DFT results

According to DD-PBE0 on HSE06 geometries, the Cd_Ga-P_N associate in wurtzite GaN [P63mc] (charge 0, spin 1/2, about Cs symmetry, nucleus: Ga with 3 N at 1.92 to 1.93 Å and 1 P at 2.23 Å, 2.23 Å from the atom with the most spin) has a C_Q(⁶⁹Ga) of 13.5 MHz and a N↑ − N↓ in the atom's Voronoi cell of 0.006 electrons.
At the PBEsol on HSE06 geometries level, the S_O-v_Ga associate in β-Ga2O3 [C2/m] (charge 0, spin 1/2, on the Ga site with 4 O at a mean 1.84 Å and the O site with 3 Ga at a mean 1.87 Å, about C1 symmetry, nucleus: Ga with 6 O at 1.92 to 2.13 Å, 3.63 Å from the atom with the most spin) (remark: a lower, rearranged state exists) shows a C_Q(⁶⁹Ga) of 17.9 MHz and a N↑ − N↓ in the atom's Voronoi cell of 0.001 electrons.